Computed values

Hf2SiO (P6_3/mmc) (biaxially strained by +0.5% in the (0001) plane) was studied in r2SCAN meta-GGA (remark: without LO-TO splitting), where its maximum zone-center phonon frequency (no LO-TO splitting) equals 454 cm-1.

Within HSE06 hybrid DFT, SrGa2O4 (strontium gallate) (Pnma) (remark: without LO-TO splitting) is found to have a maximum zone-center phonon frequency (no LO-TO splitting) of 641 cm-1.

TiTaNbIr (F-43m) was studied in PET-OMAD-S (machine-learned potential) (remark: without LO-TO splitting), where its maximum zone-center phonon frequency (no LO-TO splitting) equals 238 cm-1.

FeSi2 (I4/mcm) was studied in PET-OMat-S (machine-learned potential) (remark: not the ground state; without LO-TO splitting), where its maximum zone-center phonon frequency (no LO-TO splitting) equals 413 cm-1.

Within DFT (PBEsol), La3In2Ga (P-3m1) (ε_[11-20] = +1.5%, uniaxial) (remark: without LO-TO splitting) is found to have a maximum zone-center phonon frequency (no LO-TO splitting) of 145 cm-1.

In4Al4NAs7 (R3m) (at 2 GPa) was studied in r2SCAN meta-GGA (remark: without LO-TO splitting), where its maximum zone-center phonon frequency (no LO-TO splitting) equals 717 cm-1.

Within HSE06 hybrid DFT, MgCd2BeSSe3 (Pm) (remark: without LO-TO splitting) is found to have a maximum zone-center phonon frequency (no LO-TO splitting) of 445 cm-1.

Within MACE-MPA-0 (machine-learned potential), AlPSe4 (I-4) (remark: without LO-TO splitting) is found to have a maximum zone-center phonon frequency (no LO-TO splitting) of 364 cm-1.

Within SevenNet-0 (machine-learned potential), hexagonal zirconium monoxide (P-62m) (remark: without LO-TO splitting) is found to have a maximum zone-center phonon frequency (no LO-TO splitting) of 521 cm-1.

Within MACE-MPA-0 (machine-learned potential), Co2Al2PbSi (Imma) (constrained to the Co2Al2SiGe lattice) (remark: without LO-TO splitting) is found to have a maximum zone-center phonon frequency (no LO-TO splitting) of 480 cm-1.

Within r2SCAN+rVV10, ZrW2SSe5 (P3m1) (remark: without LO-TO splitting) is found to have a maximum zone-center phonon frequency (no LO-TO splitting) of 366 cm-1.

Within HSE06+D3(BJ), Te2O3F2 (P-1) (biaxially strained by -1% in the (001) plane) (remark: without LO-TO splitting) is found to have a maximum zone-center phonon frequency (no LO-TO splitting) of 763 cm-1.

AuGe (P6_3/mmc) was studied in HSE06 hybrid DFT (remark: without LO-TO splitting), where its maximum zone-center phonon frequency (no LO-TO splitting) equals 170 cm-1.

Within EAM (force field), TiWCu (P4/nmm) (remark: without LO-TO splitting) is found to have a maximum zone-center phonon frequency (no LO-TO splitting) of 260 cm-1.

ordered Sc2Hf0.5Ti0.5Ir3 (C2/m) (biaxially strained by +0.5% in the (100) plane) was studied in r2SCAN meta-GGA (remark: without LO-TO splitting), where its maximum zone-center phonon frequency (no LO-TO splitting) equals 292 cm-1.

Within DFT (PBEsol), L12 PdCu3 (remark: without LO-TO splitting) is found to have a maximum zone-center phonon frequency (no LO-TO splitting) of 250 cm-1.